DFT results

With HSE, we obtain for the (010) surface of FeCo5Al6 (Cmmm) (18.0 Å film) a density of states within about 0.2 eV of the Fermi level of 0.203 states/eV per atom.

With HSE06+D3(BJ), we obtain for AsSeCl (#156) an electron effective mass of 0.27 m_e.

With r²SCAN, we obtain for a neutral Pt vacancy (site 3 of 5) in RhPt₁₂In₃ (#123) (supercell size: 32 atoms) a density of states within about 0.4 eV of the Fermi level of 0.887 states/eV per atom.

With DFT-LDA, we obtain for a neutral Zr vacancy (site 1 of 3) in Zr₅Ag (#123) (supercell size: 24 atoms) a density of states within about 0.4 eV of the Fermi level of 1.122 states/eV per atom.

Calculations on Nb₁₂Al₅SiC₆ (#189) with MACE-MPA-0 (machine-learned potential) yield a volume of 14.6 Å³/atom.

Calculations on a P dopant on a Ge site in ordered Ge₀.₁₂₅Si₀.₈₇₅ (#13) (1 in every 4 substituted) with r²SCAN yield a lattice constant a of 7.705 Å, a lattice constant b of 5.449 Å, a lattice constant c of 8.608 Å, a mean distance from the doped site to its 4 nearest neighbours of 2.343 Å and a change in volume per atom of -1.153 %.

With PET-OMAD-S (machine-learned potential), we obtain for the (010) facet of Nb₃B₄ (#71) (8.2-Å-thick slab) a surface energy of 3.55 J/m2.

Calculations on the (001) facet of Ru₃Rh₂CoAl₆ (#71) (6.3-Å-thick slab) with N12 yield a theoretical band gap of 0.00 eV.